First-principles data

compound; symmetry; system; method; result
cobalt nickel boride CoNiB; Ima2, #46; -; MACE-MPA-0 (machine-learned potential); incompressibility 246 GPa
Ni3CuIn2; P-6m2; at 12 GPa; PET-OMat-S (machine-learned potential); volume 13.2 Å³/atom
manganese gallium aluminum carbide Mn4GaAlC2; P-6m2, #187; -; GGA-PBEsol; volume 10.7 Å³/atom
Eu3Rh2Si2; Pbcm; -; PBE+U; formation energy -0.64 eV/atom
tin germanide SnGe; C2/m, #12; +3% biaxial strain in the (010) plane; PET-OMat-S (machine-learned potential); lowest q = 0 optical phonon frequency ν_opt (minus sign if imaginary) 45.39 1/cm
SrCaNb2O6; Fm-3m; on the lattice of SrCaTi2O6; GGA-PBEsol; D(E) averaged from about 0.2 eV below to about 0.2 eV above E_F 0.200 states/eV per atom
YAlO3 (yttrium orthoaluminate); I4/mcm, #140; -; PBEsol+D3(BJ)-ATM; conduction-band effective mass 0.62 m0
Nb2MoRu9 intermetallic; P4/mmm, #123; at 2 GPa; r²SCAN; volume 14.3 Å³/atom